Computed values

Li2TeS (Cm) by rev-vdW-DF2 (remark: doubtful: the cell and its end members may not have kept one structure) → mixing energy relative to LiS and LiTe in the P-1 structure 39.05 meV atom⁻¹